First-principles data

Formula; Symmetry; Case; Method; Remark; Result
Nb2O8TaV; Cmm2; -; r2SCAN meta-GGA; not the ground state; magnetization M 0.33 Bohr magnetons per atom
O6Pb2TiZr; Pmm2; +0.75% biaxial strain in the (010) plane; DFT-LDA; -; "strain-induced change in total energy 1.062 meV per atom; mean biaxial stress (tension positive) 1.604 GPa"
Mg4As2Te; P-6m2; -; PET-OMat-S (machine-learned potential); -; compression modulus 36 GPa
Cd2SSe; P4/nmm; -; DFT-LDA; doubtful: it includes the strain energy of another functional's geometry; formation energy from the elements -0.50 eV per atom
Pb3S2Se; P-3m1; -; DFT-LDA; -; "Voigt–Reuss–Hill shear modulus 34.56 GPa; Hill-averaged Young's modulus 87.53 GPa; second-order elastic constant C11 107.0 GPa; second-order elastic constant C12 31.66 GPa; second-order elastic constant C13 49.00 GPa"
Al6TiW; C2/m; on the lattice of TiWGa6; r2SCAN meta-GGA; -; calculated E_g 0.00 eV
Mg3SeTe2; Imm2; -; r2SCAN meta-GGA; -; m_e* 0.21 m0
wurtzite MgTe; P63mc; +1% biaxial strain in the (0001) plane; DFT (PBE); without LO-TO splitting; ω_max(Γ) 250 1/cm